DFT results

Task: estimate the HSE06 result for O vacancy near the amorphous La2O3/amorphous HfO2 interface (z = 5.8 Å into a-La2O3 (z = 0 at interface 2), bonding neighbors: 4 La) (remark: one site in one model; includes a wider rearrangement of the stack; not converged with the cell's size; a lower structure may be missing; this method missed its lab check).
Answer: thermodynamic transition level ε(+2/+1) relative to the valence band maximum of amorphous La2O3 3.34 eV, EC − Et (+2/+1, a-La2O3) 1.39 eV, thermodynamic transition level ε(+2/+1) relative to the valence band maximum of amorphous HfO2 4.05 eV and EC − Et (+2/+1, a-HfO2) 1.51 eV

Task: estimate the TASK result for O vacancy near the amorphous La2O3/amorphous SiO2 interface (2.4 Å deep in a-La2O3, measured from interface 1) (remark: one site in one model; a lower structure may be missing; the same calculation in HSE06 missed its lab check).
Answer: thermodynamic transition level ε(+2/+1) relative to the valence band maximum of amorphous La2O3 2.88 eV